Calculated properties

MeOH adsorbed on hydroxylated tetragonal SrTiO3(001), SrO-ended, with 3.3 OH that bridge two Sr and 3.3 lattice OH per nm², non-dissociative adsorption, θ = 0.83 nm⁻²
functional: r2SCAN+rVV10
remark: the real surface's reconstruction is left out; the surface is metastable, as it has a lower form
shortest adsorbate–surface O–Sr distance: 2.64 Å
minimum H···O distance of the O–H···O hydrogen bonds donated by the adsorbate: 1.67 Å
largest adsorption-induced change in O-H bond length: 0.046 Å
largest adsorption-induced change in C-H bond length: 0.005 Å
largest adsorption-induced change in C-O bond length: 0.000 Å

isopropanol adsorbed on clean Cu(100), non-dissociative adsorption, θ = 0.99 nm⁻²
functional: rev-vdW-DF2
remark: the same calculation in r2SCAN+rVV10 missed its lab check
E_slab+ads − E_slab − E_ads,free: -0.59 eV

AlF3* → AlF2* + F* on C-precovered, Al-terminated Al3Ta(110) (8.6 C/nm²), lateral cell area: 1.4 nm²
functional: harmonic transition-state theory on rev-vdW-DF2
remark: this method missed its lab check on clean surfaces' barriers; the layer has a lower arrangement that the search missed; the surface itself rearranges; counts from the reactant's rearranged layer; the top may be too high, as its layer is in a higher form than the reactant's; may include a further rebuilding of the surface; any barrier to entering the layer is left out
log10 of the probability of reaction per impinging gas molecule at 300 °C, provided the layer does not block it: 0.0

bare (11-20) face of AlN, neutral Mg atom on Al's site, lateral cell size 1.07 nm²
functional: rev-vdW-DF2//r2SCAN+rVV10
remark: r2SCAN+rVV10 missed its lab check
segregation energy from the fifth atomic layer to the top atomic layer, negative if favourable: -1.04 eV
segregation energy from the fifth atomic layer to the second atomic layer (negative if favourable): -0.08 eV
segregation energy from the fifth atomic layer to the fourth atomic layer (negative if favourable): 0.00 eV

clean InP(111)A-2×2, reaction H2S(g) → SH* + H* (dissociative adsorption; SH goes to the In atom and H to the P atom) at two bonded surface atoms (bare In and bare P), 1.80 nm² cell
functional: ωB97M-V//r2SCAN+rVV10
remark: r2SCAN+rVV10 missed its lab check on barriers
activation energy from the adsorbed state: 0.76 eV
apparent barrier referenced to separated reactants: 0.32 eV
barrier for the reverse reaction: 1.34 eV

non-crystalline In-Zn oxide of metal composition In:Zn = 5:1, O atom (neighbours Zn at 2.00 Å (which has 5 O), In at 2.09 Å (6 O), In at 2.12 Å (6 O); 2.66 Å from the defect) at an O vacancy (charge +2; the missing O was bonded to 4 In; nearest metals In at 2.0 Å, In at 2.5 Å, In at 2.9 Å, In at 3.0 Å and Zn at 3.2 Å)
functional: LAK ΔSCF on r2SCAN geometries
remark: not checked against measurements; a learned potential made the glass; includes a lasting rearrangement of the glass; without the cell's charged background, about 0.2 eV higher per unit of positive charge
O 1s core-level shift (CLS) from the mean O binding energy in the pristine film: -0.76 eV

amorphous InGaZnO_x (In/Ga/Zn molar ratio 3/2/1), In atom (bonded to 6 O at 2.09 to 2.40 Å), defect-free, melt-quenched sample 5
functional: LAK on r2SCAN geometries
remark: such values missed their lab check, which had only other elements; a learned potential made the glass
QCC C_Q for In-115: -154 MHz

HfCl4/SiCl4/H2 thermal ALD of HfSi on the Si-terminated HfSi(210) surface (axes b < c < a), doses: 10 Pa for 2 s then 100 Pa for 10 s then 100 Pa for 10 s, with 5 s purges
functional: a mean-field microkinetic model on rev-vdW-DF2 (worse than guessing on published processes)
remark: this model missed its lab check; some by-products' volatility is assumed; no growth of HfSi; that may be false, as this functional puts deposition too far uphill; not yet steady
net Hf loading per cycle at T = 200 °C: 0.00 atoms/nm²
net Si loading per cycle at T = 200 °C: 0.00 atoms/nm²